Calculated properties

Q: What does PET-OMat-S (machine-learned potential) give for SnSi3O8 (space group Cmmm, no. 65)?
A: The frequency of the lowest Γ-point optical mode (negative values denote imaginary frequencies) is 162.0 cm⁻¹.

Q: What does LDA give for CuAu-ordered silver indium selenide ((110) biaxial strain, ε = +3%)?
A: The frequency of the lowest Γ-point optical mode (negative values denote imaginary frequencies) is 36.28 cm⁻¹.

Task: estimate the PET-OMAD-S (machine-learned potential) result for MoW2Si6 (space group C222, no. 21) ((010) biaxial strain, ε = -3%).
Answer: frequency of the lowest Γ-point optical mode (negative values denote imaginary frequencies) 149.1 cm⁻¹

Q: What does GFN1-xTB (tight binding) give for SiSn (space group Pmma, no. 51)?
A: The frequency of the lowest Γ-point optical mode (negative values denote imaginary frequencies) is 20.20 cm⁻¹.

Q: What does PBEsol give for Ge3Si (space group R3m, no. 160) ((11-20) biaxial strain, ε = +1.2%)?
A: The frequency of the lowest Γ-point optical mode (negative values denote imaginary frequencies) is 66.65 cm⁻¹.

Q: What does Stillinger-Weber (force field) give for Zn2HgSeTe2 (space group P3m1, no. 156) (+4.5% biaxial strain in (10-10), no Poisson relaxation)?
A: The frequency of the lowest Γ-point optical mode (negative values denote imaginary frequencies) is 44.83 cm⁻¹.

Task: estimate the GFN1-xTB (tight binding) result for Pb3SnTe4 (space group Pm-3m, no. 221).
Answer: frequency of the lowest Γ-point optical mode (negative values denote imaginary frequencies) 24.22 cm⁻¹

Q: What does PBE give for PbCaTe2 (space group P4/mmm, no. 123)?
A: The frequency of the lowest Γ-point optical mode (negative values denote imaginary frequencies) is 30.99 cm⁻¹.